{"formula": "gas-phase ion-pair formation e⁻ + BMe(OtBu) → BMe⁺ + OtBu⁻ + e⁻", "xc": "CCSD(T)//ωB97X-D3(BJ)", "remark": "not checked against measurements", "thermodynamic energy threshold E_thr at 0 K [eV]": 11.65}
{"formula": "gas-phase electron-impact dissociative ionization e + IrCl(CO) → IrCl⁺ + CO + 2e", "xc": "CCSD(T)//ωB97X-D3(BJ)", "remark": "not checked against measurements", "thermodynamic energy threshold E_thr at 0 K [eV]": 11.57}
{"formula": "process GaClBr(g) + e⁻ → GaBr(g) + Cl⁺(g) + 2e⁻", "xc": "B2GP-PLYP-D3(BJ)//ωB97X-D3(BJ)", "remark": "not checked against measurements", "thermodynamic energy threshold E_thr at 0 K [eV]": 14.95}
{"formula": "O-deficient site (V_O) with 2 H added, close to the a-Al₂O₃/a-InGaZn₄O₇ interface", "case": "within non-crystalline Al₂O₃, 0.7 Å from interface no. 1", "xc": "TASK", "remark": "one site in one model; one charge is only metastable; the same calculation in HSE06 missed its lab check", "defect level (+1/0) above EV of a-InGaZn₄O₇ [eV]": -0.50}